SCAN gives the Ga1 N1(10-10) surface (11.2 Å thick film) (remark: doubtful: it includes the strain energy of another functional's geometry) a surface energy γ of 1.80 J/m^2.
PBEsol gives the rutile-type MoO₂(001) surface (6.7 Å thick film) a surface energy γ of 1.67 J/m^2.